DFT results

| formula | space group | case | theory | remark | net spin moment of the cell [μB] | largest spin moment on one atom [μB] |
|---|---|---|---|---|---|---|
| InGa3Al3N7 | R3m | neutral Al vacancy (site 1 of 3), 42-atom cell | SOGGA | doubtful: the moment doesn't fit the electron count, so bands are partly filled on this k-mesh | 2.84 | 0.473 |